compound, symmetry, case, theory, remark, ΔE_f [eV]
In₄Al₃P₇, #160, "neutral missing aluminum atom (V_{Al}) (site 2 of 3), 42-atom cell, from the pure elements", HSE06, doubtful: it includes the strain energy of another functional's geometry, 4.92
Sc₃ZrO₆, #11, "neutral missing oxygen atom (V_{O}) (site 4 of 6), 40-atom cell, from the pure elements", PBEsol, -, 6.01
Pb8SSe7, Pmmm, "neutral S-on-Se antisite (site 3 of 4), 32-atom cell, from the pure elements", AM05, doubtful: it includes the strain energy of another functional's geometry, 0.21
LaMn2Al2C, P4/mmm, "neutral La vacancy, 24-atom cell, from the pure elements", HSE06, doubtful: it includes the strain energy of another functional's geometry, 2.87
La8Sn5P, I-4, "neutral Sn interstitial, 28-atom cell, from the pure elements", MS1, doubtful: it includes the strain energy of another functional's geometry, 0.52
InGa2P3, Pmn21, "neutral In-on-Ga antisite (site 2 of 2), 24-atom cell, from the pure elements", GAM, -, 0.69
ordered In₀.₆₂₅Ga₀.₃₇₅P, #8, "neutral missing indium atom (V_{In}) (site 3 of 5), 32-atom cell, from the pure elements", PBEsol, -, 3.82
Ca₃Mg₂Au₃, #193, "neutral magnesium on the calcium site (Mg_{Ca}), 32-atom cell, from the pure elements", r2SCAN+SOC, doubtful: it includes the strain energy of another functional's geometry, 0.57
SnGe₅SSe₅, #6, "neutral germanium on the selenium site (Ge_{Se}) (site 3 of 5), 24-atom cell, from the pure elements", MS-B86bl, doubtful: it includes the strain energy of another functional's geometry, 1.46
Sn₄Ge₄SSe₇, #6, "neutral missing germanium atom (V_{Ge}) (site 3 of 3), 32-atom cell, from the pure elements", r2SCAN+rVV10, -, 1.30
Sc5In2Al, I4/mmm, "neutral In vacancy, 32-atom cell, from the pure elements", PBEsol, -, 2.22
B4PAs2Sb, Cm, "neutral P-on-Sb antisite, 48-atom cell, from the pure elements", LDA, doubtful: it includes the strain energy of another functional's geometry, -1.55